Compound, Case, Functional, Remark, Result
amorphous InGaZnO4 of low density (4.75 g/cm³), "In atom (bonded to 5 O at 2.08 to 2.18 Å), defect-free, quenched sample 5", r2SCAN with semicore states, "such values missed their lab check, which had only other elements; a learned potential made the glass", ¹¹⁵In NQCC (C_Q) -220 MHz
amorphous SiO2 bearing 4.1 OH groups per square nanometer, "Ta atom (in Cl2Ta; bonded to 2 Cl, and to 3 O of the surface) of the adsorbed product of the step O-H* + (O)2TaCl3* → (O)3TaCl2* + HCl (earlier: TaCl5 binds at O-H and loses Cl as HCl, then the grafted group loses Cl as HCl to another O-H), adsorbate coverage of 0.69 per nm²", PBEsol ΔSCF on r2SCAN+rVV10 geometries, "its lab check passed, but had no case like this; one small patch, and a learned potential made the glass; the surface is metastable, as it has a lower form; its calibration, in a metal, may not carry over; the product may have lower forms; less sure for a transition metal in a compound", Ta 4f7/2 XPS peak position on a binding-energy scale zeroed at the adsorbate-free surface's vacuum level and calibrated with one measured line 32.63 eV